Computed values

According to r2SCAN meta-GGA, IrCuZn (#156) has an interband imaginary permittivity ε″ at 3 eV of 14 and an interband imaginary permittivity ε″ at 5 eV of 6.8.
According to r2SCAN meta-GGA, Ba$_2$LaSbO$_6$ (#225) has a modulus of hydrostatic compression of 131 GPa.
At the r2SCAN meta-GGA level, NbCr$_3$Ga$_2$C$_2$ (#156) shows a plasma frequency of 2.56 eV, an RMS Fermi velocity of 3.52 ×10⁵ m/s, a figure of merit ρ$_{0λ}$ of 28.8 ×10⁻¹⁶ Ω m², a ħω_p,min of 0.94 eV, an ω$_p$,max of 3.06 eV and a resistivity–mean free path product along the best axis of 20.0 ×10⁻¹⁶ Ω m².
At the GW (G0W0@r2SCAN) level, MnIn(BO$_3$)$_2$ (#2) shows a computed smallest valence-to-conduction band separation at the same k-point of 3.04 eV, a computed E$_g$ (with SOC) of 3.00 eV, a quasiparticle weight at the valence band maximum of 0.72 and a quasiparticle renormalization factor Z at the CBM of 0.72.
At the r2SCAN meta-GGA level, U2ZrS5 (Pnma) shows an average Bader volume of U of 20.1 Å^3, an average Bader volume of Zr of 12.6 Å^3 and an average Bader volume of S of 23.3 Å^3.
At the r2SCAN+U+rVV10 level, In$_2$CrSnCl$_6$ (#2) shows a formation energy relative to the convex hull of 67 meV per atom, a mass per unit volume of 3.70 g/cm³ and a spin-orbit-corrected formation energy per atom of -1.076 eV per atom.
At the r2SCAN meta-GGA level, Li$_3$Mn$_2$PuS$_6$ (#12) shows a magnetic polarization J of 0.70 T and a spin polarisation at the Fermi level of 100 %.
According to r2SCAN+U, AgMn$_7$O$_{12}$ (#204) has a magnetic polarization J of 1.53 T and a spin polarisation at the Fermi level of 100 %.